According to r2SCAN shifted to the HSE06 gap, cubic Rb4PbMg3F12 in Im-3m has a direct absorption onset at α = 10 μm⁻¹ of 7.06 eV, an absorption coefficient at 589 nm from direct transitions of 0.00 per μm and an ideal solar conversion efficiency of a 0.5 micron thick PV cell without phonon-assisted absorption of 0.0 %. According to r2SCAN, orthorhombic MgNiGe3 in Cmmm has an unscreened free-electron (Drude) plasma energy of 4.88 eV, a lowest unscreened intraband plasma energy over electric-field directions of 2.58 eV, an energy of the lowest plasmon mode of 16.26 eV, an absorptance averaged over the solar spectrum in the opaque limit of 39 %, a visible light transmittance of a 10 nm film of 21 % and a spectral extent of optical hyperbolicity of 0.00 eV. According to HSE06, orthorhombic RbSeF5 in Pnma has a calculated band gap Eg of 6.3 eV. According to r2SCAN, triclinic AgPdO(PO4) in P-1 has an electron effective mass mn* (density of states) of 5.9 m_e, a Nc at room temperature of 3.6e+20 per cm³, an energy separation to the next conduction band of the same spin of 0.19 eV, a hole mass of 6.1 m_e, a hole density-of-states effective mass of 7.4 m_e and a Nv at room temperature of 5e+20 per cm³. According to r2SCAN, tetragonal PtCu15Au4 in P4/mmm has a real part ε1 of the complex permittivity for 633 nm light of -11 and an imaginary permittivity ε″ at 633 nm of 11. At the r2SCAN level, monoclinic Ti4W2C3P3 in C2/c shows a colour parameter L* of 76, a redness (a*) of 0.00, a b* value of 2 and a C* of 2. According to r2SCAN+U shifted to the HSE06 gap, rhombohedral SrCr2SnO6 in R3 has a refractive index perpendicular to the c axis at 589 nm of 2.17 and a nc(589 nm) of 2.13. According to r2SCAN, monoclinic LaPdCu in C2/m has a mean atoms-in-molecules (AIM) basin volume for La of 21.9 Å3, a mean atoms-in-molecules (AIM) basin volume for Pd of 23.4 Å3 and a mean atoms-in-molecules (AIM) basin volume for Cu of 17.6 Å3.